Calculated properties

Cd2GeSiN4 [I-42m] (+3% biaxial strain in the (001) plane) was studied in PET-OMAD-S (machine-learned potential), where its total energy per atom referenced to zero strain equals 16.13 meV/atom and its mean in-plane stress σ∥ (positive = tensile) equals 6.719 GPa.

Rb2ZnPo2 [Ibam] was studied in PET-MAD-S 1.6 (machine-learned potential) (remark: without LO-TO splitting), where its highest-frequency Γ mode without LO–TO splitting equals 175 1/cm.

Sn4H8N2S2 [C2/c] was studied in HSE06, where its calculated electronic band gap equals 2.52 eV.

Ba2CdS3 [Pnma] was studied in r2SCAN+rVV10, where its direction-averaged hole mass mh (harmonic mean) equals 0.762 m₀.

Within HSE06, Pb2Cd2SSe3 [Cm] is found to have a calculated electronic band gap of 1.10 eV.

Within r2SCAN, Hf6Bi2As [P-62m] is found to have a C33 of 165.9 GPa, a C44 of 61.91 GPa, a ν_VRH of 0.325, a longitudinal wave velocity of the polycrystalline aggregate of 3.665 km/s, a shear sound speed (polycrystalline) of 1.865 km/s and a Debye temperature from elastic constants of 223.1 K.

Within r2SCAN, Zn8Se5STe2 [F222] is found to have a calculated electronic band gap of 0.00 eV.

Within CAM-B3LYP, HfSn2S4Se2 [Cm] is found to have a calculated electronic band gap of 3.83 eV.